melt-quenched amorphous SiAsSe (atomic ratio Si:As:Se = 16:28:56); a learned potential; density: 3.640 g/cm³; number density: 31.453 atoms/nm³; mean coordination: 2.608
melt-quenched amorphous GeAsS (atomic ratio Ge:As:S = 37:30:33); r2SCAN+rVV10 (remark: a learned potential made the glass); density: 4.121 g/cm³; Young's modulus: 38.388 GPa; mean coordination: 3.020; mean bond length: 2.392 Å; formation energy: -0.070 eV/atom
melt-quenched amorphous GeAsSe (atomic ratio Ge:As:Se = 36:33:31); r2SCAN+rVV10 (remark: a learned potential made the glass); density: 4.821 g/cm³; Young's modulus: 35.250 GPa; mean coordination: 3.060; mean bond length: 2.466 Å; formation energy: -0.027 eV/atom
amorphous Fe55Si20Zr19Co6; DFT-r2SCAN (remark: a learned potential made the glass); density: 6.847 g/cm³; mean coordination: 12.21; mean bond length: 2.688 Å; formation energy: -0.184 eV/atom
melt-quenched amorphous In–Hf–O (36.2 at.% In, 3.1 at.% Hf and 60.6 at.% O); r2SCAN+rVV10 (remark: a learned potential made the glass); density: 7.16 g/cm³
melt-quenched amorphous Hf–Al–O (24.6 at.% Hf, 10.5 at.% Al and 64.9 at.% O); r2SCAN+rVV10 (remark: a learned potential made the glass); density: 8.04 g/cm³
amorphous Al63Mg27Hf5Si5 oxynitride with 29% N; r2SCAN+rVV10 (remark: a learned potential made the glass); density: 3.425 g/cm³; Young's modulus: 160.467 GPa; mean coordination of the cations: 4.355; mean bond length: 1.907 Å; formation energy: -2.573 eV/atom
amorphous La84Al16 oxide; r2SCAN+rVV10 (remark: a learned potential made the glass); density: 5.833 g/cm³; Young's modulus: 81.788 GPa; mean coordination of the cations: 6.058; mean bond length: 2.390 Å; formation energy: -3.602 eV/atom
amorphous Ge31Se46S23; r2SCAN+rVV10 (remark: a learned potential made the glass); density: 3.552 g/cm³; Young's modulus: 14.080 GPa; mean coordination: 2.623; mean bond length: 2.326 Å; formation energy: -0.218 eV/atom
melt-quenched amorphous La–Hf–Ta–O (12.1 at.% La, 11.8 at.% Hf, 9.8 at.% Ta and 66.3 at.% O); r2SCAN+rVV10 (remark: a learned potential made the glass); density: 7.746 g/cm³; Young's modulus: 95.346 GPa; mean coordination of the cations: 6.424; mean bond length: 2.233 Å; formation energy: -3.552 eV/atom
a-FeCoSiP (atomic ratio Fe:Co:Si:P = 57:11:16:16); DFT-r2SCAN (remark: a learned potential made the glass); density: 6.837 g/cm³; mean coordination: 11.815; mean bond length: 2.536 Å; formation energy: -0.150 eV/atom
melt-quenched amorphous GeTeSe (atomic ratio Ge:Te:Se = 14:50:36); r2SCAN+rVV10 (remark: a learned potential made the glass; the alloy has partly unmixed); density: 5.05 g/cm³
melt-quenched amorphous Si–Y–O (24.6 at.% Si, 10.5 at.% Y and 64.9 at.% O); r2SCAN+rVV10 (remark: a learned potential made the glass); density: 3.259 g/cm³; Young's modulus: 79.232 GPa; mean coordination of the cations: 4.729; mean bond length: 1.904 Å; formation energy: -3.225 eV/atom
melt-quenched amorphous Al–B–P–O (19.8 at.% Al, 13.3 at.% B, 4.9 at.% P and 62 at.% O); r2SCAN+rVV10 (remark: a learned potential made the glass); density: 2.505 g/cm³; Young's modulus: 79.264 GPa; mean coordination of the cations: 3.912; mean bond length: 1.645 Å; formation energy: -2.843 eV/atom
melt-quenched amorphous GeAsSbTe (atomic ratio Ge:As:Sb:Te = 31:25:13:31); r2SCAN+rVV10 (remark: a learned potential made the glass); density: 5.49 g/cm³
melt-quenched amorphous Ti–Ge–Si–O (28.3 at.% Ti, 3.3 at.% Ge, 1.7 at.% Si and 66.7 at.% O); r2SCAN+rVV10 (remark: a learned potential made the glass); density: 3.779 g/cm³; Young's modulus: 99.800 GPa; mean coordination of the cations: 5.322; mean bond length: 1.906 Å; formation energy: -3.105 eV/atom
amorphous Hf69Ta31 oxide; r2SCAN+rVV10 (remark: a learned potential made the glass); density: 9.13 g/cm³
melt-quenched amorphous Hf–La–O (30.8 at.% Hf, 3 at.% La and 66.2 at.% O); r2SCAN+rVV10 (remark: a learned potential made the glass); density: 9.17 g/cm³
melt-quenched amorphous Al–Si–Zr–O (27.7 at.% Al, 6.1 at.% Si, 4.2 at.% Zr and 62 at.% O); r2SCAN+rVV10 (remark: a learned potential made the glass); density: 3.267 g/cm³; Young's modulus: 130.670 GPa; mean coordination of the cations: 4.652; mean bond length: 1.825 Å; formation energy: -3.208 eV/atom
melt-quenched amorphous Zr–Hf–O (19.3 at.% Zr, 14 at.% Hf and 66.7 at.% O); r2SCAN+rVV10 (remark: a learned potential made the glass); density: 7.19 g/cm³
melt-quenched amorphous La–Ti–Al–O (13.5 at.% La, 13.1 at.% Ti, 10.8 at.% Al and 62.6 at.% O); r2SCAN+rVV10 (remark: a learned potential made the glass); density: 4.751 g/cm³; Young's modulus: 103.300 GPa; mean coordination of the cations: 5.820; mean bond length: 2.171 Å; formation energy: -3.495 eV/atom
melt-quenched amorphous GeSiTe (atomic ratio Ge:Si:Te = 7:31:62); r2SCAN+rVV10 (remark: a learned potential made the glass); density: 4.438 g/cm³; Young's modulus: 18.637 GPa; mean coordination: 2.767; mean bond length: 2.548 Å; formation energy: 0.022 eV/atom
melt-quenched amorphous Ta–Si–Hf–O (19.3 at.% Ta, 6.9 at.% Si, 3.9 at.% Hf and 69.9 at.% O); r2SCAN+rVV10 (remark: a learned potential made the glass); density: 6.65 g/cm³
amorphous Al49Ta30Hf21 oxide; r2SCAN+rVV10 (remark: a learned potential made the glass); density: 6.369 g/cm³; Young's modulus: 129.653 GPa; mean coordination of the cations: 5.215; mean bond length: 1.931 Å; formation energy: -3.247 eV/atom